First-principles data

NH₄LaCl₄ (I4₁/a); DFT (r2SCAN); closest N–H contact distance 1.03 Å; closest H–Cl contact distance 2.23 Å; closest La–Cl contact distance 2.95 Å
C₁₀H₁₄Cl₂F₅N₃Ti (C2/c); r²SCAN + SOC; valence-band spin-splitting energy 0.00 meV; VB spin-splitting coefficient α 0.00 eV Å; SOC-induced conduction-band spin splitting 0.00 meV; SOC-induced spin-splitting parameter α (conduction band) 0.00 eV Å
GdTcRhSi₂ (I4̄m2); DFT (r2SCAN); closest Rh–Si contact distance 2.39 Å; closest Tc–Si contact distance 2.39 Å; closest Gd–Tc contact distance 3.20 Å
Cd₄AsTe₂I (I4̄2m); r²SCAN+rVV10; average electron effective mass 0.11 m_e